DFT results

Compound; Symmetry; Case; Theory; Remark; Result
amorphous In-Ga oxide (In:Ga = 3:1); -; O atom (neighbours Ga at 1.98 Å (which has 5 O), Ga at 2.03 Å (5 O), In at 2.22 Å (6 O), In at 2.24 Å (6 O)), defect-free, quenched sample 7, 1 eV broadening, energy scale calibrated to ZnO's measured peak; LAK with a full core hole on r²SCAN geometries; "not checked against measurements; a learned potential made the glass"; "peak cross-section of the O K-edge absorption (1st of 3 peaks) 1.13 Mb; peak cross-section of the O K-edge absorption (2nd of 3 peaks) 0.90 Mb; peak cross-section of the O K-edge absorption (3rd of 3 peaks) 0.64 Mb"
amorphous Si₄O₅N₂ network; -; reaction Si-N + HCl → Si-Cl + H-N of one molecule with one Si-N bond, at one 1.75 Å bond picked for a low transition state, with the attacked Si bonded to 2 O and 2 N, and the leaving N to 3 Si at angles of 115° and 129° to the bond; r²SCAN on r²SCAN+rVV10 geometries; "the same calculation in r2SCAN+rVV10 missed its lab check on reaction energies; a learned potential made the glass; the attacked bond doesn't fully break"; reaction energy (from the free gas and the empty glass, negative if favourable) 0.04 eV
surface reaction H₂O₂* → OOH* + H* over Rh(111) at a Me-amd coverage of 2.5 per nm²; -; 1.57 nm² cell, Me-amd: N,N'-dimethylacetamidinate; harmonic transition-state theory on optB88-vdW//rev-vdW-DF2; "the same calculation in rev-vdW-DF2 missed its lab check on clean surfaces' barriers; may be too fast, as any rise to the separated fragments isn't counted; a reactant or product has no intact minimum"; "log10 of the forward rate constant in s⁻¹ (200 °C) 8.3; log10 of the forward rate constant in s⁻¹ (300 °C) 8.9; log10 of the forward rate constant in s⁻¹ (400 °C) 9.4"
cubic Sc2O3; Ia-3; Au migration by the interstitial mechanism, path: the lowest for long-range travel, charge +1; r2SCAN; "a rival form or path lies close; not checked against measurements"; "migration volume (positive if pressure raises the barrier) 6.9 Å³; slope of the migration barrier with tensile biaxial strain in the (001) plane (minimum over orientations) -120 meV/%; slope of the migration barrier with tensile biaxial strain in the (001) plane (maximum over orientations) -49 meV/%; slope of the migration barrier with tensile strain under uniaxial stress along [110] (minimum over orientations) -149 meV/%; slope of the migration barrier with tensile strain under uniaxial stress along [110] (maximum over orientations) 79 meV/%"
wurtzite gallium mononitride; P6₃mc; vacancy-Ge pair (VN–GeGa), charge +1, spin 1/2, about C3v symmetry, nucleus: Ga with 4 N at 1.94 to 1.97 Å, 3.23 Å from the atom with the most spin, mean of 3 alike; PBEsol on HSE06 geometries; the isotropic part lacks core polarization; "isotropic ⁶⁹Ga hyperfine coupling a 41.5 MHz; axial ⁶⁹Ga hyperfine coupling b (A∥ = a + 2b) 3.95 MHz"
Cl on the Si site at the Σ3 (112)[1-10] symmetric tilt GB in CaF₂-type CoSi₂; -; 0.96 solute atoms per nm²; PBEsol; not checked against measurements; segregation energy from the same sort of site in bulk CoSi2 (negative if bound) (most stable site) -0.95 eV
In/Ir(100), single adatom at a close-packed step; -; -; RPBE; the same calculation in r2SCAN+rVV10 missed its lab check on metal adatoms; adsorption energy at the step's foot, from the free atom (negative if bound) -3.750 eV
m-hafnium(IV) oxide; -; S-S pair (SO–SO), in its lowest form at each charge; DD-r²SCAN; not checked against measurements; "relaxation volume (charge 0) 6.1 Å³; slope of the formation energy with tensile biaxial strain in the (001) plane (charge 0) -520 meV/%; slope of the formation energy with tensile strain under uniaxial stress along [100] (charge 0) -29 meV/%"
θ-TaN(0001), with a full layer of NH in the places of the next N; -; "band of the bend of NH bonded to three Ta (mixed with the symmetric Ta-N stretch of NH bonded to three Ta; the 2nd highest in wavenumber of 3 such; 10 modes per cell), 0.9 nm² cell"; PBEsol; "such values missed their lab check in r2SCAN+rVV10; an idealized termination"; harmonic wavenumber (intensity-weighted mean) 708 cm-1
6-atom Sn cluster on Si(100)-(2×1):H with one H on each dimer atom; -; unreacted with the surface; r²SCAN+rVV10; this method missed its lab check; energy of the heaped or upright form less the flat-lying form -1.74 eV
tetragonal SrTiO3; I4/mcm; Ru on Ti's site, net spin 2 μB at charge 0 and 1 μB at charge -1; DD-r²SCAN; "depends on the cell's size; may include a distortion of the host itself; such values missed their lab check"; "relaxation energy (charge 0, from the geometry of charge -1) 0.82 eV; Huang Rhys factor (charge 0, from the geometry of charge -1) 15; effective phonon energy (charge 0, along the 0/-1 configuration coordinate) 43 meV; relaxation energy (charge -1, from the geometry of charge 0) 0.82 eV; Huang Rhys factor (charge -1, from the geometry of charge 0) 15; effective phonon energy (charge -1, along the 0/-1 configuration coordinate) 44 meV"
low-cristobalite SiO₂(101) (single-silanol coverage: 4.9 nm⁻²); -; band of the Si-O stretch of OH bonded to Si and Zr (one mode per cell) at the reacting site before the step Zr-O-H* + Hf(NMe2)4 → Zr-O-Hf(NMe2)3* + HNMe2 (earlier: ZrCl4 binds at O-H and loses Cl as HCl, then H2O replaces the grafted group's Cl with OH, releasing HCl (three times)), 1.6 nm² cell; PBEsol; -; mean length of the stretching bonds 1.675 Å
gaseous CuCl2; -; name: copper dichloride; B2GP-PLYP-D3(BJ)//ωB97X-D3(BJ); "this method's mean absolute error is over its lab check's limit; the double hybrid and the other functionals disagree"; adiabatic electron affinity 4.92 eV
α-quartz germanium(IV) oxide; -; Hf-F pair (HfGe–FO), charge 0, spin 1/2, about C1 symmetry, nucleus: Hf with 3 O at 1.90 to 1.93 Å and 1 F at 1.97 Å, part of the defect, 3.17 Å from the atom with the most spin; PBEsol on HSE06 geometries; "this charge is never the stable one; the isotropic part lacks core polarization"; "isotropic ¹⁷⁷Hf hyperfine coupling a 52.9 MHz; axial ¹⁷⁷Hf hyperfine coupling b (A∥ = a + 2b) 4.65 MHz"
Si_3≡Si• + SH near the HfSiO₄/Si(001) interface; -; 0.6 Å into the Si from interface 2, the lower (001) face of Si against HfSiO4; r2SCAN; "one site in one model; the site was built around H, so may be tight; a lower structure may be missing; its depth differs with its charge; not checked against measurements"; "binding energy (positive if bound) relative to a free SH radical (charge 0 before and after) 3.05 eV; binding energy (positive if bound) relative to a free SH radical (Fermi level at the VBM of Si) 3.05 eV; binding energy (positive if bound) relative to a free SH radical (Fermi level at mid-gap of Si) 3.05 eV; binding energy (positive if bound) relative to a free SH radical (Fermi level at the CBM of Si) 2.88 eV"
aqueous Si-N bond-breaking etch reaction between two HF molecules and the Si(NH₂)F₂-N(SiH₃)₂ cluster model of SiN_x; -; 3 further explicit waters, etchant at 1 mol/L, its parts already together, associative path; ωB97M-V/SMD//B3LYP-D4; this method missed its lab check; "Gibbs energy of the reactant complex relative to the separated reactants (25 °C) 37.6 kJ/mol; Gibbs energy of the first intermediate relative to the separated reactants (adduct, 25 °C) -32.5 kJ/mol; Gibbs energy of the second transition state relative to the separated reactants (Si-F forms and H transfer, 25 °C) -26.9 kJ/mol; Gibbs energy of the second intermediate relative to the separated reactants (adduct, 25 °C) -57.4 kJ/mol; Gibbs energy of the third transition state relative to the separated reactants (2 H transfers, 25 °C) -46.9 kJ/mol; Gibbs energy of the third intermediate relative to the separated reactants (adduct, 25 °C) -101.4 kJ/mol"